[HSE06] an O vacancy near the interface of SiO2 on Si(110), 3.4 Å into the amorphous SiO2 from interface 2, at a site bonded to 2 Si (remark: one site in one model; this method missed its lab check): A_iso(29Si) of the atom with the highest spin population, q = +1 = -1077.0 MHz